PBE+D3(BJ) gives hexagonal ordered W0.75Mo0.25Se2 (P63/mmc, No. 194) a volumetric mass density of 8.921 g cm⁻³, an average nearest-neighbor distance ⟨d_NN⟩ of 2.533 Å, a cell parameter a of 6.562 Å and a c-axis length of 12.77 Å. Experiment gives unstrained WO3 (P21/c) a density of 7.16 g/cm³ (specific gravity). DFT-PBEsol predicts that cubic WO3 (biaxial ε_∥ = +0.5%, (001) plane) has a volumetric mass density of 6.945 g cm⁻³, an average nearest-neighbor distance ⟨d_NN⟩ of 1.905 Å, a distance from tungsten to the closest atom in its first coordination shell of 1.899 Å, a longest W–neighbour distance in the first coordination sphere of 1.910 Å and an out-of-plane strain ε_⊥ for the (001) orientation of -0.071 %. DFT-PBEsol gives tetragonal La4Pd3O10 (I4/mmm, No. 139) a volumetric mass density of 7.665 g cm⁻³, an average nearest-neighbor distance ⟨d_NN⟩ of 2.139 Å, a cell parameter a of 3.996 Å, a c-axis length of 28.08 Å and an average distance from the Pd site to its 6 nearest neighbors of 2.027 Å. DFT-PBEsol predicts that rhombohedral YAlN2 (R-3m, No. 166) has a volumetric mass density of 5.288 g cm⁻³, an average nearest-neighbor distance ⟨d_NN⟩ of 2.219 Å, a cell parameter a of 3.180 Å, a c-axis length of 30.95 Å and an average distance from the Y site to its 6 nearest neighbors of 2.341 Å. In the lab, CdTiO3 (orthorhombic, Pnma) shows a density of 6.5 g/cm³ (298 K). DFT-PBEsol predicts that CdTiO3 (R3c) has a volumetric mass density of 6.177 g cm⁻³, an average nearest-neighbor distance ⟨d_NN⟩ of 1.935 Å, a cell parameter a of 5.334 Å, a c-axis length of 13.63 Å and an average distance from the Ti site to its 6 nearest neighbors of 1.984 Å. DFT-PBEsol gives orthorhombic Hf2Ag (Cmcm, No. 63) a volumetric mass density of 13.20 g cm⁻³, an average nearest-neighbor distance ⟨d_NN⟩ of 2.958 Å, a cell parameter a of 4.186 Å, a lattice parameter b of 13.25 Å and a c-axis length of 4.217 Å. r²SCAN+D3(BJ) predicts that hexagonal Al4N3P (P-6m2, No. 187) has a volumetric mass density of 2.088 g cm⁻³, an average nearest-neighbor distance ⟨d_NN⟩ of 1.941 Å, a cell parameter a of 3.361 Å, a c-axis length of 14.70 Å and an average distance from the Al site to its 3 nearest neighbors of 1.941 Å. DFT-PBEsol predicts that tetragonal Cs2LiAsBr6 (P4/mmm, No. 123) has a volumetric mass density of 4.367 g cm⁻³, an average nearest-neighbor distance ⟨d_NN⟩ of 2.811 Å, a cell parameter a of 5.300 Å, a c-axis length of 11.20 Å and an average distance from the As site to its 6 nearest neighbors of 2.625 Å. DFT-PBEsol gives cubic Ba2CaWO6 (biaxial ε_∥ = +0.8%, (001) plane) a volumetric mass density of 6.614 g cm⁻³, an average nearest-neighbor distance ⟨d_NN⟩ of 2.172 Å, a distance from calcium to the closest atom in its first coordination shell of 2.253 Å, a longest Ca–neighbour distance in the first coordination sphere of 2.291 Å and an out-of-plane strain ε_⊥ for the (001) orientation of -0.394 %. DFT-PBE predicts that Ni7Al2Ge2 (P-6m2) has a volumetric mass density of 7.399 g cm⁻³, an average nearest-neighbor distance ⟨d_NN⟩ of 2.378 Å, a cell parameter a of 3.987 Å, a c-axis length of 9.946 Å and an average distance from the Ge site to its 10 nearest neighbors of 2.527 Å. As measured, GeS (amorphous) has a density of 3.31 g/cm³ (freshly precipitated powder). DFT-PBEsol gives GeS (R3m) a volumetric mass density of 4.496 g cm⁻³, an average nearest-neighbor distance ⟨d_NN⟩ of 2.553 Å, a cell parameter a of 3.759 Å, a c-axis length of 9.481 Å and an average distance from the S site to its 6 nearest neighbors of 2.691 Å. DFT-PBEsol gives orthorhombic HfGe2WO8 (Cmm2, No. 35) a volumetric mass density of 8.161 g cm⁻³, an average nearest-neighbor distance ⟨d_NN⟩ of 1.943 Å, a cell parameter a of 6.452 Å, a lattice parameter b of 6.458 Å, a c-axis length of 6.208 Å and an average distance from the Hf site to its 6 nearest neighbors of 2.066 Å. As measured, unstrained SrS (NaCl type, Fm-3m) has a density of 3.7 g/cm³. DFT-r2SCAN predicts that rock-salt SrS (Fm-3m) (+2% uniaxial strain along [001]) has a volumetric mass density of 3.551 g cm⁻³, an average nearest-neighbor distance ⟨d_NN⟩ of 3.013 Å, a distance from sulfur to the closest atom in its first coordination shell of 3.013 Å, a longest S–neighbour distance in the first coordination sphere of 3.082 Å and an average transverse strain of -0.268 %. DFT-PBEsol gives orthorhombic PbTaGe2 (Pmm2, No. 25) a volumetric mass density of 8.818 g cm⁻³, an average nearest-neighbor distance ⟨d_NN⟩ of 2.639 Å, a cell parameter a of 2.928 Å, a lattice parameter b of 4.586 Å, a c-axis length of 7.481 Å and an average distance from the Ta site to its 4 nearest neighbors of 2.739 Å. DFT-PBEsol gives YGeSbTe4 (I-4m2) a volumetric mass density of 6.032 g cm⁻³, an average nearest-neighbor distance ⟨d_NN⟩ of 2.999 Å, a cell parameter a of 6.039 Å, a c-axis length of 11.98 Å and an average distance from the Y site to its 6 nearest neighbors of 3.020 Å. PBE+D3(BJ) predicts that orthorhombic In5GaPBi5 (Pmm2, No. 25) has a volumetric mass density of 8.594 g cm⁻³, an average nearest-neighbor distance ⟨d_NN⟩ of 2.993 Å, a cell parameter a of 4.776 Å, a lattice parameter b of 4.779 Å, a c-axis length of 14.56 Å and an average distance from the P site to its 4 nearest neighbors of 2.773 Å. Experiment gives YHg (Pm-3m) a = 3.677 Å (CsCl type). DFT-PBE gives cubic YHg (Pm-3m, No. 221) a volumetric mass density of 9.288 g cm⁻³, an average nearest-neighbor distance ⟨d_NN⟩ of 3.227 Å, a cell parameter a of 3.727 Å and an average distance from the Hg site to its 8 nearest neighbors of 3.227 Å. DFT-PBEsol gives rhombohedral Li2TaVO6 (R-3, No. 148) a volumetric mass density of 5.765 g cm⁻³, an average nearest-neighbor distance ⟨d_NN⟩ of 1.902 Å, a cell parameter a of 5.032 Å, a c-axis length of 13.47 Å and an average distance from the V site to its 6 nearest neighbors of 1.869 Å. When CuBr (P63mc) is measured, a = 4.06, c = 6.66 Å (wurtzite, listed as 300 K, but phase stable only at 658-743 K). When CuBr (γ, F-43m) is measured, the density is 5.132 g/cm³ (289 K, pycnometry). DFT-PBE gives beta-CuBr (P63mc) a volumetric mass density of 5.093 g cm⁻³, an average nearest-neighbor distance ⟨d_NN⟩ of 2.471 Å, a cell parameter a of 4.033 Å, a c-axis length of 6.640 Å and an average distance from the Br site to its 4 nearest neighbors of 2.477 Å. DFT-PBE gives filled skutterudite CaOs4Sb12 a volumetric mass density of 8.947 g cm⁻³, an average nearest-neighbor distance ⟨d_NN⟩ of 2.707 Å, a cell parameter a of 9.434 Å and an average distance from the Ca site to its 12 nearest neighbors of 3.529 Å. DFT-PBEsol predicts that rhombohedral ordered Ga1.5Al0.5O3 (R32, No. 155) (R32 site ordering, fraction of unlike pairs = 50%) has a volumetric mass density of 5.839 g cm⁻³, an average nearest-neighbor distance ⟨d_NN⟩ of 1.915 Å, a cell parameter a of 4.950 Å and a c-axis length of 26.71 Å. DFT-PBEsol predicts that cubic Be3VO4 (Pm-3m, No. 221) has a volumetric mass density of 4.049 g cm⁻³, an average nearest-neighbor distance ⟨d_NN⟩ of 1.938 Å, a cell parameter a of 3.876 Å and an average distance from the Be site to its 6 nearest neighbors of 1.938 Å. DFT-PBE predicts that Mo6PbSn (Pm-3) has a volumetric mass density of 10.96 g cm⁻³, an average nearest-neighbor distance ⟨d_NN⟩ of 2.622 Å, a cell parameter a of 5.150 Å and an average distance from the Mo site to its 14 nearest neighbors of 2.993 Å. DFT (LDA) gives SiSn (Pmma) a volumetric mass density of 4.661 g cm⁻³, an average nearest-neighbor distance ⟨d_NN⟩ of 2.496 Å, a cell parameter a of 4.144 Å, a lattice parameter b of 4.221 Å, a c-axis length of 5.979 Å and an average distance from the Sn site to its 4 nearest neighbors of 2.655 Å.